Computed values

Co2KO4 [Pmmn] by a learned potential, on slabs that it relaxed and DFT didn't -> area-weighted surface energy of the Wulff shape (MLIP-relaxed slabs, no DFT relaxation) 0.94 J/m², fractional contribution of the dominant facet family to the Wulff surface area, using MLFF-relaxed rather than DFT-relaxed slabs 42 %, equilibrium morphology flatness from MLFF-optimised slabs without DFT re-optimisation 1.57, equilibrium morphology elongation (slabs optimised with an ML potential, not with DFT) 1.05, sphericity Ψ of the Wulff construction from slabs optimized with a machine-learned interatomic potential and not with DFT 0.86
ScHf2NbGe8 [Imm2] by DFT (r2SCAN) -> cell volume per atom 17.6 Å³/atom